Simulation summary

Compound	Symmetry	Functional	Remark	Energy of mixing from NbMoPt4 and VMoPt4 in the Pmmm structure [meV/atom]
NbVMo2Pt8	#69	DFT (LDA)	doubtful: it includes the strain energy of another functional's geometry	-0.795